compound	system	method	remark	result
a free-standing (100) film of 6 cation layers cut from antipolar orthorhombic (Pbca) Hf0.5Zr0.5O2	indexed on a 10.0 × 5.2 × 5.1 Å cell, Hf and Zr in alternate planes, with 1 × (O replaced by 2 Cl) on each face per 27 Å² cell	r2SCAN+rVV10	not checked against measurements; the k-mesh can miss a band edge	ionisation energy (mean of both faces) 7.76 eV; electron affinity (mean of both faces) 4.41 eV; theoretical band gap (counting any surface states) 3.35 eV
free-standing (010) slab of nonpolar orthorhombic (Pbcn) ZrO<sub>2</sub> with 6 cation layers	indices for (a, b, c) = (5.0, 5.6, 5.2) Å, 2 H<sub>2</sub>O(ads) per 26 Å² on each side	one-shot HSE06 on r2SCAN+rVV10 orbitals and geometries	this method missed its lab check; the Pbcn crystal isn't quite a minimum; it may have no barrier to the lower form; sensitive to the arrangement of H; only metastable; the k-mesh can miss a band edge	ionisation energy (from the bulk band edge, mean of both faces) 7.04 eV